We ran r2SCAN on melt-quenched amorphous 65HfO₂-35SiO₂ (mol%) (remark: a learned potential made the glass) and found that its static relative permittivity is 11.9. We ran r2SCAN on melt-quenched amorphous As₄₀Sb₁₁Se₄₉ (remark: a learned potential made the glass) and found that its static relative permittivity is 16.7. We ran r2SCAN on melt-quenched amorphous 61.2HfO₂-25Al₂O₃-13.7ZnO (mol%) (remark: a learned potential made the glass) and found that its static relative permittivity is 14.9. We ran r2SCAN on melt-quenched amorphous 83.5SnO₂-6.6In₂O₃-3.3Ga₂O₃-6.6ZnO (mol%) (remark: a learned potential made the glass) and found that its static relative permittivity is 15.5.